- rhombohedral MnO (R-3m, #166), -0.5% biaxial strain parallel to (0001): rigid-ion Morse (force field) (remark: doubtful) strain energy 0.437 meV atom⁻¹, average of the two in-plane principal stresses (tension taken as positive) -1.290 GPa